{"formula": "Ir6Pt4NiPd", "sg": "P-1, No. 2", "xc": "MS0", "remark": "doubtful: it includes the strain energy of another functional's geometry", "ΔH_mix relative to Ir3Pt2Ni (C2/m) and Ir3Pt2Pd (C2/m) [meV per atom]": 1.907}